Q: What does r2SCAN+rVV10 give for SrAc2Si2O8 (space group R-3m)?
A: The formation energy from the elements is -3.53 eV per atom.